At the r²SCAN level, amorphous Co72Ta11Fe10B7 (at.%) (remark: a learned potential made the glass; this method failed its lab check) shows a vibrational thermal conductivity κ_vib (300 K) of 0.75 W m-1 K-1.
At the r2SCAN+rVV10 level, amorphous Al2O3–HfO2–Y2O3–ZrO2 (19.5 mol% Al2O3, 37.6 mol% HfO2, 14.8 mol% Y2O3, 28.2 mol% ZrO2) (remark: a learned potential made the glass) shows a vibrational specific heat (harmonic, T = 500 K) of 0.486 J/g·K and a vibrational specific heat (harmonic, T = 600 K) of 0.503 J/g·K.
At the r2SCAN+rVV10 level, amorphous GeO2–PbO (50 mol% GeO2, 50 mol% PbO) (remark: a learned potential made the glass) shows a k_min(300 K) in the Cahill-Pohl model of 0.50 W m-1 K-1, a Cahill–Pohl κ_min in the high-temperature limit of 0.52 W m-1 K-1, a compressional wave velocity of 2.90 km/s and a shear sound velocity of 1.56 km/s.
At the r2SCAN+rVV10 level, amorphous Ge32Si29Te39 (at.%) (remark: a learned potential made the glass) shows a mass density ρm of 4.69 g cm⁻³.